Calculated properties

## GaAl₄P₄As [R3m]
PET-MAD-S 1.6+D3(BJ) (machine-learned potential) results
Voigt–Reuss–Hill shear modulus: 46.76 GPa
VRH Young's modulus: 117.3 GPa
elastic stiffness constant C11: 150.7 GPa
elastic stiffness constant C12: 48.47 GPa
elastic stiffness constant C13: 38.51 GPa
elastic stiffness constant C33: 162.4 GPa

## TiVO4 [Cmmm]
GGA-PBEsol results
density of states within about 0.4 eV of the Fermi energy: 0.433 states/eV per atom
near-E_F spin polarization: 86.33 %
maximum atom-resolved spin moment: 0.916 μB

## face-centered cubic Cd, (001) facet, 11.3 Å thick film
GGA-PBE results
E_vac − E_F: 4.15 eV
lab value: Cd (hexagonal close packed, P63/mmc): work function 4.22 eV

## TiNiGe₂ [Pmn2₁], (100) facet, 7.7 Å thick film
GGA-PBEsol results
mean nearest-neighbour (NN) spacing: 2.451 Å
height difference between the highest and lowest nuclei in the film: 6.165 Å
shortest interatomic distance: 2.341 Å

## GaAl₃O₆ [R3], neutral Va_Ga, 40-atom cell, chemical potentials of the pure elements
MACE-MPA-0 (machine-learned potential) results
formation energy: 8.76 eV

## GeSiO₄ [Cmmm]
GGA-PBEsol results
average volume per atom: 8.7 Å³ per atom

## chalcopyrite ZnGeP2 [I-42d], (110) surface, 7.8 Å film
HSE03 results
VBM depth below vacuum: 5.67 eV

## ScBN2 [C2/m]
GGA-PBE results
density of states within about 0.2 eV of the Fermi energy: 0.113 states/eV per atom

## Ta2W [Fmmm], (100) surface, 8.1 Å film
EAM (force field) results
surface energy γ: 2.53 J/m^2

## Heusler Ni₂MnSn [Fm-3m], (110) facet, 8.4 Å thick film
r²SCAN results
E_vac − E_F: 4.45 eV

## Ni₂CuZn [Fm-3m], (110) facet, 8.0 Å thick film
GGA-PBEsol results
E_vac − E_F: 4.89 eV

## Zn₂GaAl₃O₈ [R-3m], Cu_Zn, site fraction 1/4
GGA-PBEsol results
substitution energy E_sub: 2.67 eV